MnP-type NiSi in Pnma, (001) surface, 11.3 Å film by SevenNet-0 (machine-learned potential) → specific surface energy 1.4 J m-2